Simulation summary

At the rVV10 level, YGaI2Cl2 (No. 2) (+2% isotropic strain within the (001) plane) shows an atomic volume of 35.9 Å³/atom.

At the EAM (force field) level, Cu7Pb (I4/mmm) (on the lattice of Fe7Pb) shows an isotropic Poisson ratio (VRH) of 0.450, a vL (polycrystal) of 3.974 km s⁻¹, a speed of sound (shear waves, polycrystal) of 1.197 km s⁻¹ and a θD from elastic constants of 169.4 K.

At the DFT (PBEsol) level, Nb3Al (P4/mmm) shows a DOS within ~0.2 eV of EF of 0.642 states/eV per atom, a VRH shear modulus G of 64.09 GPa, a VRH Young's modulus of 170.6 GPa, an elastic constant C11 of 242.1 GPa, an elastic constant C12 of 143.4 GPa and an elastic constant C13 of 121.1 GPa.

At the hybrid DFT (HSE06) level, Mg3Hg3Se5Te (No. 156) shows an atomic volume of 28.9 Å³/atom.

At the PET-MAD-S 1.6 (machine-learned potential) level, TaW2Ag (No. 225) (remark: doubtful: the cell is unstable against strain in DFT) shows an elastic constant C11 of 184.8 GPa, an elastic constant C12 of 225.9 GPa and an elastic constant C44 of 109.0 GPa.

According to rVV10, ZrSn2S6 (No. 148) (remark: without LO-TO splitting) has a maximum zone-center phonon frequency (no LO-TO splitting) of 306 cm⁻¹.

According to DFT-LDA, MoS3 (No. 62) (+1.2% isotropic strain within the (001) plane) has a calculated energy band gap of 0.65 eV.

According to HLE17, ZnTe (No. 181) (-3.6% (11-20) biaxial strain, out-of-plane dimension fixed) has an effective mass of electrons of 0.10 mₑ. In the lab, unstrained ZnTe (cubic, F-43m) shows an electron mass of 0.122 m_e.

According to DFT (PBEsol), Ga2SSe2 (No. 109) (at 2 gigapascals) has a strong optical absorption onset E_onset at 10 μm⁻¹ of 2.992 eV, an optical reflectance for 589 nm light of 25.10 %, a n at 589 nm of 3.004, an imaginary refractive index (589 nm) of 0.105, a n at 193 nm of 1.841 and an imaginary refractive index (193 nm) of 2.388.

At the DFT (PBEsol) level, Mn3Ge (No. 194) (at 8 gigapascals) shows a relative change in volume ΔV/V0 of -3.476 %.

According to r²SCAN+D3(BJ), C10H2F4O2Se (No. 2) has an effective mass of electrons of 1.08 mₑ.

According to r²SCAN+D3(BJ), PtNb2Se6 (C2/m) (+0.8% biaxial strain in the (010) plane) has a DOS within ~0.2 eV of EF of 0.174 states/eV per atom, a strain energy Es of 0.809 meV atom⁻¹ and an average of the two in-plane principal stresses (tension taken as positive) of 0.859 GPa.

At the r²SCAN+D3(BJ) level, TiSe5 (No. 63) (-1.2% isotropic strain within the (010) plane) shows a d_max from Ti to its first coordination shell of 2.629 angstrom and an out-of-plane strain normal to (010) of 0.416 %.

At the hybrid DFT (HSE06) level, MgZn3SeTe3 (No. 38) shows a calculated energy band gap of 1.63 eV.

According to DFT (PBEsol), Lu2S2Te (No. 71) (keeping the Y2S2Te lattice) has a calculated energy band gap of 1.71 eV.

According to MS-PBEl, Ti4SnSiC2 (No. 187) has a calculated energy band gap of 0.00 eV.

At the PBEsol+SOC level, Y3CoZn2 (No. 123) shows a maximum local spin moment of 0.730 Bohr magnetons and a maximum absolute site-resolved orbital moment m_orb of 0.054 Bohr magnetons.

At the DFT (r2SCAN) level, Mg2Zn2TeS3 (No. 8) shows an atomic volume of 23.2 Å³/atom.

According to PET-MAD-S 1.6 (machine-learned potential), Rb2VSeCl5 (No. 107) has a formation energy from the elements of -1.64 eV atom⁻¹.

According to hybrid DFT (HSE06), Sn3Si2GeN8 (No. 8) (at 10 gigapascals) has a calculated energy band gap of 2.66 eV.

According to WC, ScTa4Fe5 (P4/mmm) has a formation energy from the elements of -0.22 eV atom⁻¹.

At the PET-MAD-S 1.6 (machine-learned potential) level, Sc6Co3AsP2 (No. 5) shows an atomic volume of 16.7 Å³/atom.

According to DD-PBE0, NaLiHfTeO6 (No. 146) has a calculated energy band gap of 6.07 eV.

At the DFT (r2SCAN) level, ZrCrP (No. 62) shows a calculated energy band gap of 0.00 eV.